Simulation summary

Crystal & Space group & Case & Theory & Remark & Result & experimental value \\
\hline
CsZn4P2As & P4/mmm & - & HSE06 hybrid DFT & - & calculated smallest direct gap 0.870 eV; hole mass (harmonic mean over directions) 0.326 m_e; shear modulus (Hill average) 24.09 GPa; Young's modulus (Hill average) 59.71 GPa; elastic constant C11 103.0 GPa; elastic constant C12 14.43 GPa & - \\
hexagonal InGaO3 & - & (11-20) plane strained biaxially by -0.8% & PET-OMat-S (machine-learned potential) & - & energy relative to the unstrained cell 1.166 meV/atom; mean in-plane stress, positive in tension -1.962 GPa & - \\
NaAgYInI6 & R3 & (0001) plane strained biaxially by -1% & PET-MAD-S 1.6 (machine-learned potential) & - & volume 39.1 Å³ per atom & - \\
InGa3P2Bi2 & P-4m2 & - & r2SCAN meta-GGA & - & calculated band gap 0.00 eV & - \\
CuGaAl & P4/nmm & - & PET-MAD-S 1.6 (machine-learned potential) & - & volume 15.9 Å³ per atom & - \\
MgAs2O6 & C2/m & - & GGA-PBEsol & - & volume 12.5 Å³ per atom & - \\
LaHfNbO6 & P-31c & - & DD-RSH-CAM & - & calculated band gap 6.75 eV & - \\
strontium difluoride & P-62m & - & r2SCAN meta-GGA & without LO-TO splitting & highest zone-center phonon frequency 392 cm⁻¹ & SrF2 (fluorite, Fm-3m): highest zone-centre phonon = 383 cm⁻¹ (300 K) \\
SrCd3O4 & Pm-3m & - & DFT-LDA & - & lowest optical phonon at the zone centre (negative if imaginary) 99.82 cm⁻¹ & - \\
Ag2CuGeS4 & I-4 & - & DFT-LDA & - & density of states within about 0.2 eV of the Fermi level 0.655 states/eV per atom & - \\
Ti3Cu4 & I4/mmm & - & r2SCAN meta-GGA & - & lattice constant a 3.114 Å; lattice constant c 19.78 Å; density 6.887 g/cm³; mean distance to the nearest neighbour 2.574 Å; shortest distance from Cu to its first shell of neighbours 2.537 Å; longest distance from Cu to its first shell of neighbours 3.114 Å & a = 3.12 Å (Ti3Cu4 type) \\
Hf2Pt2S2Te5Se & Cm & - & r2SCAN meta-GGA & - & lowest optical phonon at the zone centre (negative if imaginary) 52.20 cm⁻¹ & - \\